ωB97M-V//ωB97X-D3(BJ) predicts that gaseous Mn(OAc)⁻ (anion of: (acetato)manganese) has a GS spin multiplicity of 6.
transition-state theory on optB88-vdW//r2SCAN+rVV10 predicts that the reaction O-H* + Ru(tmm)(CO)3 → O-Ru(CO)3(tmm·H)* (Ru(tmm)(CO)3 = tricarbonyl(trimethylenemethane)ruthenium) on amorphous InGaZnO4 surface with an OH density of 6.9 nm⁻² (1.16 nm² cell, gas at 10 Pa) (remark: r2SCAN+rVV10 missed its lab check on sticking probabilities; a lower path may exist; one patch of a glass that a learned potential made; the product can fall back, so it assumes a further step that takes 1 s; the saddle may be that of another motion; the slab has a lower form) has a log10 of net reaction events per site per second at 150 °C, disregarding competing reactions of -4.3, a log10 of net reaction events per site per second at 250 °C, disregarding competing reactions of -6.1, a log10 of net reaction events per site per second at 350 °C, disregarding competing reactions of -7.3 and a log10 of net reaction events per site per second at 450 °C, disregarding competing reactions of -8.2.